First-principles data

Crystal  System  Theory  Remark  Result
substitutional F at the Zr site 4.3 Å below the Si-terminated ZrSi2(021) surface  axes c < a < b, F relaxes off the site  rev-vdW-DF2  this method missed its lab check on pure metals  E_f(F_Zr) vs. HF(g) − 0.5 H2(g) and solid Zr 4.82 eV; segregation energy E_seg with respect to the same type of site at a depth of 4.6 Å (negative if this site is favoured) 0.30 eV
Cu in place of one Si atom 0.4 Å below the Si-terminated TaSi2(10-12) surface  -  r2SCAN+rVV10 on rescaled rev-vdW-DF2 geometries  the same calculation in rev-vdW-DF2 missed its lab check on pure metals  formation energy of substitutional Cu on the Si site (referenced to the elemental solids) 1.38 eV; segregation energy E_seg with respect to the same type of site at a depth of 4.2 Å (negative if this site is favoured) 0.02 eV
substitutional Hf at the W site 1.2 Å below the Si-terminated (112) surface of tetragonal WSi2  -  RPBE on rescaled rev-vdW-DF2 geometries  the same calculation in rev-vdW-DF2 missed its lab check on pure metals  formation energy of substitutional Hf on the W site (referenced to the elemental solids) -0.16 eV; segregation energy E_seg with respect to the same type of site at a depth of 5.1 Å (negative if this site is favoured) -0.56 eV
tin in place of an tantalum atom in amorphous TaN  site-averaged  r²SCAN  not checked against measurements; a learned potential made the glass  substitutional formation energy referenced to bulk Sn and bulk Ta 3.61 eV
substitutional Nb at the Si site 0.6 Å below the Co/Si-terminated CoSi(100) surface  -  r2SCAN+rVV10 on rescaled rev-vdW-DF2 geometries  the same calculation in rev-vdW-DF2 missed its lab check on pure metals; the slab may have a lower magnetic state; the clean slab may be magnetic  formation energy of substitutional Nb on the Si site (referenced to the elemental solids) 0.93 eV
Si substituting for one Al atom in the top layer of Al/Co-terminated CoAl(110)  -  BEEF-vdW on rescaled rev-vdW-DF2 geometries  the same calculation in rev-vdW-DF2 missed its lab check on pure metals  formation energy of substitutional Si on the Al site (referenced to the elemental solids) -0.28 eV; segregation energy E_seg with respect to the same type of site at a depth of 4.1 Å (negative if this site is favoured) -0.26 eV
Mg-doped ferromagnetic Co(0001) (one Co site substituted, 1.9 Å below the surface)  -  RPBE on rescaled rev-vdW-DF2 geometries  the same calculation in rev-vdW-DF2 missed its lab check on pure metals  incorporation energy of Mg in place of Co with respect to crystalline Mg and ferromagnetic crystalline Co 0.80 eV; segregation energy E_seg with respect to the same type of site at a depth of 4.0 Å (negative if this site is favoured) 0.06 eV
substitutional F at the Ir site 2.3 Å below the Al/Ir-terminated IrAl(110) surface  off-site relaxation of F  rev-vdW-DF2  this method missed its lab check on pure metals  E_f(F_Ir) vs. HF(g) − 0.5 H2(g) and solid Ir 2.13 eV; segregation energy E_seg with respect to the same type of site at a depth of 4.4 Å (negative if this site is favoured) -0.52 eV
Al-doped Rh(110) (one substitutional Al in the topmost layer)  -  BEEF-vdW on rescaled rev-vdW-DF2 geometries  the same calculation in rev-vdW-DF2 missed its lab check on pure metals  formation energy of substitutional Al on the Rh site (referenced to the elemental solids) -2.15 eV
Al-terminated Al3Ti(110) slab with O substituted at one Al site 5.4 Å below the surface  off-site relaxation of O  rev-vdW-DF2  this method missed its lab check on pure metals  O_Al defect formation energy with chemical potentials from gas-phase H2O minus H2 for O and the elemental solid for Al 1.36 eV
substitutional W at the Mo site 1.5 Å below the Si-terminated Mo3Si(110) surface  -  BEEF-vdW on rescaled rev-vdW-DF2 geometries  the same calculation in rev-vdW-DF2 missed its lab check on pure metals  formation energy of substitutional W on the Mo site (referenced to the elemental solids) 0.33 eV; segregation energy E_seg with respect to the same type of site at a depth of 4.1 Å (negative if this site is favoured) -0.03 eV
Si in place of one Mo atom 1.7 Å below the Si-terminated hexagonal MoSi2(10-11) surface  Si relaxes off the site  BEEF-vdW on rescaled rev-vdW-DF2 geometries  the same calculation in rev-vdW-DF2 missed its lab check on pure metals  formation energy of substitutional Si on the Mo site (referenced to the elemental solids) 2.21 eV; segregation energy E_seg with respect to the same type of site at a depth of 4.6 Å (negative if this site is favoured) -2.05 eV